Simulation summary

Formula, Symmetry, System, Method, Remark, Result
B3O8Rb2Sb, P21/c, "rubidium vacancy defect, site 4e at 0.25 0.1 0.02", r2SCAN with HSE06 band edges, further charges may be stable, unpaired electrons (charge 0) 1; unpaired electrons (charge -1) 0.00
silver zinc aluminum telluride (AgZn2AlTe4), I-42m, "aluminum-on-zinc antisite, in the growth that favours it most", r2SCAN+rVV10 with HSE06 band edges, -, formation energy with Fermi level in mid gap 0.54 eV